DFT results

A C_O center in baddeleyite (zirconium oxide) (charge -1, spin 1/2, on the O site with 4 Zr at a mean 2.21 Å, about C1 symmetry, nucleus: Zr with 6 O at 2.05 to 2.31 Å and 1 C at 2.28 Å, 2.28 Å from the atom with the most spin) was studied in r²SCAN on HSE06 geometries (remark: this charge is never the stable one; the isotropic part lacks core polarization; in a test radical the isotropic part was over 25% off the all-electron value), where its anisotropic component (A∥ − A_iso)/2 of the ⁹¹Zr hyperfine tensor equals -18.3 MHz.